formula & symmetry & system & functional & remark & result & experiment \\
\hline
RuRhZnSn & F-43m & Ag substituting for Zn, 1 in 8 & HISS & - & density of states within about 0.4 eV of the Fermi level 0.238 states/eV per atom & - \\
Ga₄N₃P & I4̄2m & P(N) (q = 0) center (site 2 of 2), 32-atom cell & DD-RSH-CAM & - & calculated widest gap near the Fermi level 0.505 eV; calculated gap between filled and empty levels 0.505 eV & - \\
Ag₂Cu₅ & I4/mmm & - & OFR2 & - & density of states within about 0.2 eV of the Fermi level 0.296 states/eV per atom & - \\
Mg₄Ta₃TiN₈ & R3̄m & V(Mg) (q = 0) center (site 2 of 2), 32-atom cell & hybrid DFT (HSE06) & - & density of states within about 0.4 eV of the Fermi level 0.203 states/eV per atom & - \\
BaIrPtGa₂ (1 0 0) & P4/nmm & 8.7 Å film & r2SCAN-L & - & density of states within about 0.2 eV of the Fermi level 0.436 states/eV per atom & - \\
K2NaNbSe4 & I-42m & (100) surface, 4.0 Å film & DFT (LDA) & - & electron affinity 4.0 eV & - \\
Hf₃Zr₃C₂N₄ & P3m1 & V(Zr) (q = 0) center (site 1 of 3), 36-atom cell & DFT (PBEsol) & - & density of states within about 0.4 eV of the Fermi level 0.246 states/eV per atom & - \\
FePd9Ag2 & P4/mmm & neutral Fe-on-Ag antisite, 24-atom cell, from the pure elements & optPBE-vdW & doubtful: it includes the strain energy of another functional's geometry & defect formation energy -0.3 eV & - \\
MgGaAs (1 0 0) & C2 & 14.8 Å film & MVS & - & electron affinity 4.1 eV & - \\
InGa4AlAs6 & P3 & - & PET-MAD-S 1.6 (machine-learned potential) & - & shear modulus (Hill average) 37.21 GPa; Young's modulus (Hill average) 93.32 GPa; elastic constant C11 117.5 GPa; elastic constant C12 42.11 GPa; elastic constant C13 27.70 GPa; elastic constant C33 138.8 GPa & - \\
Ta₃B₄ & Immm & Mo(Ta) center (12-fold site), 1 in 15 & r2SCAN+D3(BJ) & - & substitution energy 1.3 eV & - \\
Pt₂AuCu (112̄0) & R3̄m & 12.4 Å film & DFT (r2SCAN) & - & surface energy 1.9 J/m2 & - \\
Sc₂Sb (1 0 1) & P4/nmm & 3.7 Å film & hybrid DFT (HSE06) & - & density of states within about 0.2 eV of the Fermi level 0.843 states/eV per atom & - \\
Pt₃Sn₄ (0 0 1) & C2/m & 16.2 Å film & hybrid DFT (HSE06) & - & density of states within about 0.2 eV of the Fermi level 0.351 states/eV per atom & - \\
NbRuIr2 & P4/mmm & neutral Nb-on-Ru antisite, 32-atom cell, from the pure elements & PET-OMat-S (machine-learned potential) & - & defect formation energy 0.1 eV & - \\
Li4ZnN2 & R-3m & (11-20) surface, 5.4 Å film & DFT (LDA) & - & electron affinity 2.9 eV & - \\
Zr6CoIn2 & P-62m & Mg substituting for In, 25% Mg & DFT (r2SCAN) & - & lattice constant a 8.146 Å; lattice constant c 3.365 Å; mean distance from the doped site to its 11 nearest neighbours 3.132 Å; change in volume per atom -0.146 % & - \\
TaNiAl₂ (1 1 0) & P4/mmm & 6.0 Å film & r2SCAN+rVV10 & - & surface energy 2.3 J/m2 & - \\
Fe₂Hf₃Si₄ (0 1 0) & C2/m & 3.9 Å film & HSEsol & doubtful: it includes the strain energy of another functional's geometry & surface energy 1.8 J/m2 & - \\
PrRuGe (1 0 0) & P4/nmm & 4.2 Å film & DFT (PBEsol) & - & calculated band gap 0.0 eV & - \\
AgCuAl₄ (112̄0) & P3m1 & 4.2 Å film & DFT (r2SCAN) & doubtful: the cells may differ in a second way, such as a distortion that only some of them made, so their differences needn't come from the stated change & work function 4.3 eV & - \\
RhSbO₄ & P2₁/c & - & hybrid DFT (HSE06) & - & lattice constant a 5.530 Å; lattice constant b 4.633 Å; lattice constant c 5.593 Å; density 7.233 g/cm³; mean distance to the nearest neighbour 1.972 Å; β of the conventional cell 112.3 ° & - \\
Al₂TaNbO₈ & Cm & - & DFT (PBEsol) & - & energy of formation -3.0 eV/atom & - \\
In₂GaAlAs₄ & P4̄m2 & V(Ga) (q = 0) center, 32-atom cell, from the pure elements & r2SCAN+rVV10 & - & defect formation energy 3.6 eV & - \\
ReSTe & I4̄m2 & Co(Re) center, 1 in 8 & DFT (r2SCAN) & doubtful: the moment doesn't fit the electron count, so bands are partly filled on this k-mesh & net spin moment of the cell 1.333 μB; largest spin moment on one atom 1.427 μB & - \\
CrGeO₄ (1 1 0) & I4₁md & 8.8 Å film & DFT (LDA) & - & net moment 0.3 μB/atom & - \\
wurtzite BeO & P6₃mc & Ni(Be) center, 1 in 36 & DFT (PBEsol) & doubtful: the run may have ended in a false, metastable or unconverged electronic or spin state & calculated widest gap near the Fermi level 4.112 eV; calculated gap between filled and empty levels 0.000 eV & undoped BeO (P63mc): band gap = 10.6 eV \\
Ba₄ZnCuH₁₂ & Cmmm & - & DFT (r2SCAN) & doubtful: the cell and its end members may not have kept one structure & energy of mixing from Ba2CuH6 and Ba2ZnH6 in the I4/mmm structure 11.24 meV/atom & - \\
Ba2CaAg2S4 & C2/m & (010) surface, 8.1 Å film & HSE12 & - & ionization energy 4.6 eV & - \\
GaAlS₃ & Cmc2₁ & - & HSE06+D3 & - & lattice constant a 3.591 Å; lattice constant b 18.75 Å; lattice constant c 5.856 Å; density 3.248 g/cm³; mean distance to the nearest neighbour 2.275 Å; mean spacing of the layers 9.377 Å & - \\
TiPd₂ & I4/mmm & Au(Ti) center, 20% Au & DFT (r2SCAN) & - & lattice constant a 3.241 Å; lattice constant c 8.754 Å; mean distance from the doped site to its 14 nearest neighbours 2.924 Å; change in volume per atom 0.690 % & - \\
Zr₃CN & Imm2 & - & BEEF-vdW & - & volume 15 Å³/atom & - \\